| Formula | Symmetry | System | Functional | Remark | Result |
|---|---|---|---|---|---|
| TaNbRu3 | Cmcm | - | r²SCAN+D3(BJ)-ATM | - | formation energy -0.23 eV per atom |
| In2Ba | Imma | - | HSE06 | without LO-TO splitting | highest zone-center phonon frequency 140 cm⁻¹ |
| VLiN2 | I-42d | - | PBEsol | - | hole mass (harmonic mean over directions) 1.309 m_e; shear modulus (Hill average) 49.60 GPa; Young's modulus (Hill average) 125.5 GPa; elastic constant C11 139.9 GPa; elastic constant C12 42.45 GPa |
| ZnSr2O2Br2 | C2/m | - | PBEsol | - | lowest optical phonon at the zone centre (negative if imaginary) 60.46 cm⁻¹; mean electronic relative permittivity 3.885; long-wavelength refractive index (mean over directions) 1.971 |
| AlGa2NSb2 | P3m1 | - | PBEsol | - | density of states within about 0.2 eV of the Fermi level 0.244 states/eV per atom |
| Al3In2As3P2 | R3m | biaxially strained by +0.5% in the (0001) plane | HSE06 | - | calculated band gap 2.15 eV |
| PbMgCs2Cl6 | Fm-3m | - | PBEsol | - | volume 29.9 Å³ per atom |
| Ni4AuGa3 | P4/mmm | - | PBEsol | - | density of states within about 0.2 eV of the Fermi level 0.560 states/eV per atom; shear modulus (Hill average) 45.05 GPa; Young's modulus (Hill average) 124.8 GPa; elastic constant C11 263.8 GPa; elastic constant C12 112.7 GPa; elastic constant C13 169.4 GPa |
| Na2CaSnSTe3 | Cm | - | PBEsol | without LO-TO splitting | highest zone-center phonon frequency 313 cm⁻¹ |
| Pt2Mo5Ti | P-4m2 | - | PBEsol | - | volume 15.2 Å³ per atom |
| AlAg2Ca2 | Immm | - | LDA | - | volume 22.5 Å³ per atom |
| Cu5Pd3 | Cmmm | +0.8% axial strain in the [001] direction | HSE06 | doubtful | density of states within about 0.2 eV of the Fermi level 0.238 states/eV per atom |
| Al2MnY | Cmcm | - | r2SCAN | - | formation energy -0.43 eV per atom |
| AlHg2AgSe4 | I-42m | - | r2SCAN | - | lowest optical phonon at the zone centre (negative if imaginary) 19.20 cm⁻¹ |
| HfSc2BaO6 | R3 | - | PBEsol | - | shear modulus (Hill average) 68.07 GPa; Young's modulus (Hill average) 176.9 GPa; elastic constant C11 272.4 GPa; elastic constant C12 115.0 GPa; elastic constant C13 87.86 GPa; elastic constant C33 213.2 GPa |
| α-SrSiO3 | - | - | r2SCAN | - | calculated band gap 5.33 eV |
| Ba2GaTaO6 | Fm-3m | - | RPA@r²SCAN | - | formation energy -3.04 eV per atom |
| Ga4SnGe3Se4 | Cm | - | HISS | doubtful: the gap is so narrow that the bands may be inverted | hole mass (harmonic mean over directions) 0.164 m_e |
| TaRbF6 | Fm-3m | - | r²SCAN+D3(BJ)-ATM | - | volume 25.9 Å³ per atom |
| PtTi3N | Pm-3m | - | HSE06 | - | bulk modulus 228 GPa |
| InAlPSb | R3m | -3.6% biaxial strain in the (0001) plane | SCAN | - | density of states within about 0.2 eV of the Fermi level 0.140 states/eV per atom |
| Sn2Ge2Te7Se | P1 | - | PET-MAD-S 1.6 (machine-learned potential) | - | shear modulus (Hill average) 8.96 GPa; Young's modulus (Hill average) 23.33 GPa; highest zone-centre vibration of the computed cell 267.2 cm⁻¹; energy of mixing from SnGeSe4 and SnGeTe4 in the P-42c structure 2.365 meV/atom; Poisson's ratio (Hill average) 0.301; longitudinal speed of sound in a polycrystal 2.451 km/s |
| SnCuCoTi | F-43m | - | PBEsol | without LO-TO splitting | highest zone-center phonon frequency 227 cm⁻¹ |
| InGaTeS5 | P1 | - | MVS | - | mean electron effective mass 1.10 electron masses |
| InGa3Sb3As | Pmm2 | +1.5% uniaxial strain along [100], other dimensions held | r2SCAN | - | mean distance to the nearest neighbour 2.611 Å; shortest distance from As to its first shell of neighbours 2.506 Å; longest distance from As to its first shell of neighbours 2.575 Å |
| GaCuW4 | I422 | - | r2SCAN | doubtful | mean distance to the nearest neighbour 2.542 Å |
| GaSrH5 | P21 | - | HSE06 | doubtful: it includes the strain energy of another functional's geometry | formation energy -0.26 eV per atom |
| Ga2TeSe | P-6m2 | +2.4% uniaxial strain along [11-20], other dimensions held | r²SCAN+D3(BJ) | - | energy relative to the unstrained cell 4.197 meV/atom; uniaxial stress, positive in tension 1.996 GPa |
| SrSnS3 | C2/m | - | HSE06 | - | calculated band gap 1.48 eV |
| Ca2SrNa3AsSb2 | Amm2 | - | PBEsol | - | bulk modulus 35 GPa |
| Sn2Si5C | Cmm2 | - | LDA | - | formation energy 0.36 eV per atom |
| Ni3YSi2 | Cmmm | - | r2SCAN | - | calculated band gap 0.00 eV |